Calculations on a (010) surface slab of IrRh2In3 (about 13 Å thick ({110} on the underlying cubic axes), with Ga for the outermost In) with GGA-PBEsol yield a WF of 4.84 eV.
Calculations on a sheet of Zr2NbSe6 [C2/m] (2 layers) with HSE06+D3(BJ) (remark: doubtful) yield a WF of 5.20 eV.
With DFT-LDA, we obtain for a (100) slab of tetragonal Zr4N3 [I4/mmm] (6.8 Å film) a WF of 2.57 eV.
With HSE, we obtain for a (10-10) surface slab of ScPtSn (about 8 Å thick, with Pd for the outermost Pt) a WF of 4.58 eV.